ωB97M-V/SMD//B3LYP-D4 predicts that the aqueous cleavage of the Ge-Si bond of Ge(OSiH3)2(SiH3)-SiH3 (a cluster model of SiGe under its native oxide) by F⁻ (explicit solvation by 3 further H2O, 1 mol dm⁻³ etchant, by an associative mechanism) (remark: this method missed its lab check; no saddle was found, so a constrained structure stands in for it) has an electronic energy of the first transition state relative to the separated reactants (Ge-F forms) of -30.7 kJ/mol. ωB97M-V/SMD//B3LYP-D4 gives the aqueous cleavage of the Si-O bond of SiF3-OGe(OH)3 (a cluster model of SiGe's oxide) by F⁻ (3 further explicit waters, etchant at 1 mol/L, associative path) (remark: this method missed its lab check; no saddle was found, so a constrained structure stands in for it) an electronic energy of the first transition state relative to the separated reactants (Si-F forms) of -58.7 kJ/mol. ωB97M-V/SMD//B3LYP-D4 predicts that aqueous-phase Si–N bond breaking by NH₃ in silicon nitride modeled by the SiF₃-NHSiH₃ cluster (explicit solvation by 3 further H2O, 1 mol dm⁻³ etchant, by an associative mechanism) (remark: this method missed its lab check; no saddle was found, so a constrained structure stands in for it) has an electronic energy of the first transition state relative to the separated reactants (Si-O forms and H transfer) of -24.1 kJ/mol. ωB97M-V/SMD//B3LYP-D4 gives the H₂O₂-induced oxidation in water of the Ga–As linkage in a Ga(OH)₂(H₂O)–AsH₂ cluster representing GaAs (reactants plus 3 explicit H2O, etchant conc. 1 M, multistep oxidative route) (remark: this method missed its lab check; probably too high, as this functional overestimates saddles with a long O-O bond; includes the metal's uptake of water; the metal may hold too few waters) an electronic energy of the first transition state relative to the separated reactants (As-O forms, O-O breaks and 2 H transfers) of 55.6 kJ/mol. ωB97M-V/SMD//B3LYP-D4 gives the aqueous Si(SiH₃)₃–Br + H₃O⁺ acid hydrolysis reaction (Si–Br cleavage, cluster model of Si following a halogen etch) (explicit solvation by 3 further H2O, 1 mol dm⁻³ etchant, by an associative mechanism) (remark: this method missed its lab check; no saddle was found, so a constrained structure stands in for it; probably too high, as the hydronium must stay beside the bond) an electronic energy of the first transition state relative to the separated reactants (Si-O forms) of -3.7 kJ/mol and an electronic energy of the second transition state relative to the separated reactants (Si-Br breaks and H transfer) of 29.0 kJ/mol. ωB97M-V/SMD//B3LYP-D4 gives the aqueous cleavage of the B-O bond of BF2-OSi(OH)3 (a cluster model of borosilicate glass) by OH⁻ (3 further explicit waters, etchant at 1 mol/L, associative path) (remark: this method missed its lab check; no saddle was found, so a constrained structure stands in for it) an electronic energy of the first transition state relative to the separated reactants (B-O forms and 2 H transfers) of -100.4 kJ/mol and an electronic energy of the second transition state relative to the separated reactants (B-O breaks) of -87.6 kJ/mol. ωB97M-V/SMD//B3LYP-D4 predicts that the cleavage of the Ge–Ge bond in GeH(GeH₃)F-GeH₃ (Ge cluster model) by F⁻ in aqueous solution (explicit solvation by 3 further H2O, 1 mol dm⁻³ etchant, by an associative mechanism) (remark: this method missed its lab check; no saddle was found, so a constrained structure stands in for it) has an electronic energy of the first transition state relative to the separated reactants (Ge-F forms) of -29.5 kJ/mol. ωB97M-V/SMD//B3LYP-D4 predicts that breaking of the Zr–O bond in the ZrO₂ model compound Zr(OH)₃-OZr(OH)₃ by the HO₂⁻ ion (its O–O bond remaining unbroken) under aqueous conditions (3 additional explicit water molecules, 1 M etchant, pathway in which the metal first binds the incoming group) (remark: this method missed its lab check; no saddle was found, so a constrained structure stands in for it; includes the metal's uptake of water; the metal may hold too few waters; forms with a further bridge, which can be much lower, were left out) has an electronic energy of the first transition state relative to the separated reactants (Zr-O forms) of -137.7 kJ/mol. ωB97M-V/SMD//B3LYP-D4 gives the aqueous cleavage of the Si-H bond of SiF3-H by HF2⁻ (3 further explicit waters, etchant at 1 mol/L, associative path) (remark: this method missed its lab check; no saddle was found, so a constrained structure stands in for it) an electronic energy of the first transition state relative to the separated reactants (Si-F forms) of -19.1 kJ/mol. ωB97M-V/SMD//B3LYP-D4 predicts that the aqueous cleavage of the Ge-Ge bond of Ge(GeH3)3-GeH3 (a cluster model of germanium) by HF2⁻ (3 further explicit waters, etchant at 1 mol/L, direct path with no adduct) (remark: this method missed its lab check; no saddle was found, so a constrained structure stands in for it) has an electronic energy of the first transition state relative to the separated reactants (Ge-F forms and Ge-Ge breaks) of 115.1 kJ/mol. ωB97M-V/SMD//B3LYP-D4 predicts that F⁻-mediated Si–Si scission of SiH(GeH₃)₂-SiH₃ (a cluster representing SiGe) in aqueous medium (explicit solvation by 3 further H2O, 1 mol dm⁻³ etchant, by an associative mechanism) (remark: this method missed its lab check; the vibrations don't confirm a saddle) has an electronic energy of the first transition state relative to the separated reactants (Si-F forms) of -10.2 kJ/mol. ωB97M-V/SMD//B3LYP-D4 gives the aqueous-phase reaction of HF₂⁻ with GeH₂F-GeH₃ (Ge cluster model) that breaks the Ge-Ge bond (explicit solvation by 3 further H2O, 1 mol dm⁻³ etchant, by an associative mechanism) (remark: this method missed its lab check; no saddle was found, so a constrained structure stands in for it) an electronic energy of the first transition state relative to the separated reactants (Ge-F forms) of -17.0 kJ/mol.